AlCpCl2 adsorbed on Al-terminated NiAl(100) was studied in optB88-vdW//rev-vdW-DF2 (remark: the same calculation in rev-vdW-DF2 missed its lab check; an adsorbate's ring lies on the surface, and has nearly left its metal; some starts fell apart, so it may be short-lived), where its ΔE_ads (negative for stable adsorption) equals -3.38 eV and its E_f (vs. Al(s), CH4(g), HCl(g), H2(g)) equals 0.04 eV.